Calculated properties

We ran r2SCAN on Ca₄RhZr₄Ge₇O₂₈ [P1, triclinic] and found that its crystal density is 4.42 g/cm³, its E_compound − E_competing phases is 60 meV/atom and its cohesive energy is 5.82 eV per atom.

When K₂LiGaAs₂ [Ibam, orthorhombic] is calculated with G0W0 with spin-orbit coupling, the computed Eg is 2.23 eV.

We ran r2SCAN on CeHgV2O8 [I-4m2] and found that its compression modulus is 131 GPa.

We ran r2SCAN on Mn3Co4Ga [Im-3m] and found that its compression modulus is 201 GPa.

When the (110) surface of GeS2 [I-42d] is calculated with r2SCAN, the surface energy γ is 0.49 J/m2.

When a (211) slab of Hf₂TaGe₂ [P4/mbm, tetragonal] is calculated with r2SCAN, the r2SCAN energy change on adsorption of H₂ without dissociation is -0.67 eV.

We ran r2SCAN on Ti₄GaC₃ MAX phase and found that its crystal density is 5.18 g/cm³, its E_compound − E_competing phases is -3 meV/atom, its cohesive energy is 6.49 eV per atom and its density of states at the Fermi level is 0.22 per eV per atom.

We ran LDA on a (110) slab of Pd₅Al₂Si [Pbam, orthorhombic] and found that its surface energy γ is 1.75 J/m2.

We ran r2SCAN on HfNb₄Sb₄ [I4/m, tetragonal] and found that its crystal density is 8.76 g/cm³, its E_compound − E_competing phases is 52 meV/atom, its cohesive energy is 5.07 eV per atom and its density of states at the Fermi level is 0.43 per eV per atom.

When a (010) slab of SrSn₂O₃ [Pcca, orthorhombic] is calculated with the study of adsorption in HSE06+D4 (starting from r2SCAN+rVV10's structures), the energy of adsorption of CO from the D4-corrected HSE06 hybrid functional is -0.19 eV.

When La₂B₄O₉ [P1̄, triclinic] is calculated with an estimate of Ce³⁺'s light (r2SCAN+U ΔSCF and a learned potential's force constants), the estimated Stokes shift for trivalent cerium is 0.58 eV and the estimated FWHM of each of the two Ce³⁺ emission bands at 300 K is 309 meV.

We ran r2SCAN on a (0001) slab of beta1-Mg₃In (remark: on (0001), next to Mg) and found that its E_ads(dissociated H₂O, adjacent fragments, r2SCAN) is -2.27 eV.

We ran r2SCAN on Ti₃SiN [Cmcm, orthorhombic] and found that its formation energy is -1.29 eV per atom.

When a (311) slab of Ba₅Pd₂ [C2/c, monoclinic] is calculated with r2SCAN, the surface energy γ is 0.37 J/m2.

We ran r2SCAN+D4 on CdI2-type nickel ditelluride and found that its magnetization M is 0.00 μB per atom.

We ran r2SCAN on MgTiN₂ [I4̄2d, tetragonal] and found that its shear modulus is 65 GPa and its Young's modulus is 170 GPa.